Calculated properties

1. SnInZnOx glass (Sn:In:Zn = 37:32:31): r²SCAN with HSE06's shift (remark: a learned potential made the glass) refractive index (633 nm) 2.106
2. Sn0.5Zn0.3Zr0.2O1.7 glass: r²SCAN with HSE06's shift (remark: a learned potential made the glass) refractive index (633 nm) 2.080
3. SnZnInOx glass (Sn:Zn:In = 70:25:5): r²SCAN with HSE06's shift (remark: a learned potential made the glass) refractive index (633 nm) 2.083
4. amorphous In83Sn12Si5 oxide: r²SCAN with HSE06's shift (remark: a learned potential made the glass) refractive index (633 nm) 2.108
5. Sn0.3In0.28Zn0.24Ga0.18O1.53 glass: r²SCAN with HSE06's shift (remark: a learned potential made the glass) refractive index (633 nm) 2.066
6. Si-N-C glass (29 at.% N and 5 at.% C, balance Si, 2.578 g/cm3): r²SCAN with HSE06's shift (remark: a learned potential made the glass; this method failed a lab check: refractive index) refractive index (633 nm) 3.387
7. Al0.3Sn0.3Zn0.25In0.15O1.52 glass: r²SCAN with HSE06's shift (remark: a learned potential made the glass) refractive index (633 nm) 1.942
8. SiH glass (atomic ratio Si:H = 63:37, 1.960 g/cm3): r²SCAN with HSE06's shift (remark: a learned potential made the glass; this method failed a lab check: refractive index) refractive index (633 nm) 3.362
9. amorphous Sn58Ga25In17 oxide: r²SCAN with HSE06's shift (remark: a learned potential made the glass) refractive index (633 nm) 2.037
10. Si0.67La0.2Al0.13O1.84 glass: r²SCAN with HSE06's shift (remark: a learned potential made the glass) refractive index (633 nm) 1.607
11. amorphous Ga59In22Si19 oxide: r²SCAN with HSE06's shift (remark: a learned potential made the glass) refractive index (633 nm) 1.846
12. amorphous In44Ga37Sn19 oxide: r²SCAN with HSE06's shift (remark: a learned potential made the glass) refractive index (633 nm) 2.040